First-principles data

Q: What does HSE06 hybrid DFT give for SnSSe [Cm] (remark: doubtful: the k-points may have missed a band edge, or a crossing of bands)?
A: The computed minimum direct band gap is 1.582 eV.

Q: What does DFT (PBEsol) give for a germanium-for-gallium substitution (Ge_Ga) in GaTi2 [P63/mmc] (1 out of 12) (remark: doubtful: it includes the strain energy of another functional's geometry)?
A: The substitution energy E_sub is -0.47 eV.

Task: estimate the DFT (PBEsol) result for P substituting for Si (next to 4 C) in GeSi2C2Sn [P3m1] (1 in 8) (remark: doubtful).
Answer: density of electronic states g(E) within roughly 0.4 eV on either side of the Fermi level 0.159 states/eV per atom

Q: What does HSE06@PBE give for MgBe2Pb2S5 [C2/m]?
A: The computed minimum direct band gap is 1.872 eV.

Q: What does PET-MAD-S 1.6 (machine-learned potential) give for Ga2InSb3 [Imm2]?
A: The θ_D from elastic constants is 226.4 K.

Task: estimate the PBE+D3 result for a (110) slab of SnAuLi2 [F-43m] (4.6 Å thick layer) (remark: doubtful: it includes the strain energy of another functional's geometry).
Answer: surface energy 1.01 J m⁻²

Q: What does DFT (PBE) give for the (11-20) surface of KScSTe [R3m] (8.1 Å film)?
A: The surface energy is 0.34 J m⁻².

Q: What does DFT (PBEsol) give for a (010) slab of NbTaLi2O6 [Amm2] (13.1 Å thick layer)?
A: The valence band maximum below the vacuum level is 7.70 eV.

Task: estimate the PBE+D3(BJ) result for a sheet of PtS2 [P-3m1] (4 layers).
Answer: valence band maximum below the vacuum level 5.30 eV

Q: What does DFT (PBE) give for BaZrAl4Ge4 [P2/m] (remark: doubtful: the k-mesh, or the interpolation on it, may be too coarse)?
A: The density of electronic states g(E) within roughly 0.4 eV on either side of the Fermi level is 0.384 states/eV per atom.

Task: estimate the PBE0@PBE result for a 2D form of rhombohedral Bi2Se3 [R-3m] (2 ML).
Answer: valence band maximum below the vacuum level 6.05 eV

Q: What does DFT-LDA give for a sheet of ZnCd3Se4 [I-42m] (1 layer)?
A: The directional harmonic mean hole mass ⟨1/m_h*⟩⁻¹ is 0.643 m_0.

Task: estimate the DFT (PBEsol) result for Mg2BaSb2 [P4/nmm].
Answer: density of electronic states g(E) within roughly 0.4 eV on either side of the Fermi level 0.370 states/eV per atom

Q: What does r2SCAN meta-GGA give for a (100) slab of Ga2AlPAs2 [Imm2] (8.0 Å thick layer)?
A: The valence band maximum below the vacuum level is 5.51 eV.

Task: estimate the DFT (PBEsol) result for Cd3F2Br2Cl2 [Fmmm] (remark: doubtful).
Answer: directional harmonic mean hole mass ⟨1/m_h*⟩⁻¹ 0.689 m_0

Task: estimate the Stillinger-Weber (force field) result for HgCd4S5 [I-4m2].
Answer: K_0 62 GPa